PET-OMAD-S (machine-learned potential) run on Ir2CuAl6 (P-3m1, trigonal) finished: C44 = 37.14 GPa, isotropic Poisson ratio (VRH) = 0.343, v_L (polycrystal) = 4.890 km/s, shear sound speed (polycrystalline) = 2.391 km/s, elastic Debye temperature θ_D = 314.6 K
PET-OMAD-S (machine-learned potential) run on BeCdSeTe (I212121) finished: K_0 = 54 GPa
r2SCAN run on Ti6PdSn (Pm-3, cubic) (remark: without LO-TO splitting) finished: highest-frequency Γ mode without LO–TO splitting = 328 cm^-1
HSE06 run on CaRu2As2 (I4/mmm, tetragonal) (remark: doubtful: it includes the strain energy of another functional's geometry) finished: enthalpy of formation = -0.81 eV/atom
PBEsol run on CaNi2AgZn2 (P-3m1, trigonal) finished: enthalpy of formation = -0.12 eV/atom
PBEsol run on HfZr2Al (I4/mmm, tetragonal) finished: room-temperature resistivity = 40.1 micro-ohm cm
evGW@r²SCAN run on Cs2MgH4 (I4/mmm, tetragonal) finished: theoretical lowest direct band-gap energy E_dir = 6.140 eV
SG4 run on BaCuSi (P-6m2, hexagonal) finished: ρ_0λ within the basal plane = 11.13 10⁻¹⁶ Ω m², ρ_0 × λ (∥ c) = 93.12 10⁻¹⁶ Ω m²